- Al3Ir [P63/mmc], interstitial Al: r²SCAN (remark: this method missed its lab check on diffusion in compounds; may depend on the cell's size; may not be converged with the cell's size; uses lower magnetic states in which it wasn't relaxed; the crystal distorts easily, so it may depend on the cell) in-plane migration energy E<sub>m</sub> (⊥ c) 0.79 eV, basal-plane migration barrier relative to the lowest metastable state on the path 0.67 eV, migration energy E<sub>m</sub> (∥ c) 1.52 eV, migration barrier along the c axis relative to the lowest metastable state on the path 1.40 eV
- a shorted capacitor of tetragonal (P4mm) BaTiO3 (001) between TiC(001) electrodes, 17 cation planes thick, ending in BaO, rock-salt TiC strained to fit the film, abrupt single-domain model: r²SCAN+rVV10 (remark: not checked against measurements; the electrode is strained by up to 8.2%; carriers spilled into the film in r2SCAN+rVV10, so barriers and fields reflect a pinned band edge, not the interface) out-of-plane polarization at the film center normalized to the bulk value 105 %
- Li atom inserted into amorphous Zr<sub>2</sub>Al<sub>2</sub>O<sub>7</sub>, q = 0, cell-to-cell mean: HSE06 on r²SCAN geometries (remark: not checked against measurements; a learned potential made the glass; a lower path may be missing; charge or spin leaves the guest in some cells) migration barrier over 10 Å from the lowest-energy site 1.87 eV
- CH<sub>4</sub>/Cu(111): rev-vdW-DF2 (remark: this method missed its lab check) ΔE<sub>ads</sub> (negative for stable adsorption) -0.12 eV